{"compound": "SiHCl₃(ads) → SiHCl₂(ads) + Cl(ads) over Cl-precovered (7.2 per nm²) Ru/Si-terminated RuSi(110) of the CsCl type", "system": "slab area 0.97 × 10⁻¹⁴ cm² per cell", "method": "optB88-vdW//rev-vdW-DF2", "remark": "the same calculation in rev-vdW-DF2 missed its lab check on clean surfaces' barriers; the layer rearranges into a higher form than its reference, and a lower one may exist; an adsorbed state may be short-lived; the surface itself rearranges; DFT didn't follow the whole path", "Ea of the reverse step, with the products adsorbed apart as the reference [eV]": 1.26}
{"compound": "the reaction SiH4* → SiH3* + H* on Mo(110) precovered with 2.7 N(CH3)2 per nm²", "system": "1.12 nm² cell", "method": "rev-vdW-DF2", "remark": "this method missed its lab check on clean surfaces' barriers", "Ea of the reverse step, with the products adsorbed apart as the reference [eV]": 0.44, "apparent activation energy relative to the gas-phase reactant [eV]": -2.52}